Simulation summary

Calculations on triclinic MgHgSn2As3P (P1) with r2SCAN meta-GGA yield a lattice constant a of 6.044 Å, a lattice constant b of 6.087 Å, a lattice constant c of 7.309 Å, a density of 5.462 g/cm³ and a mean distance to the nearest neighbour of 2.570 Å.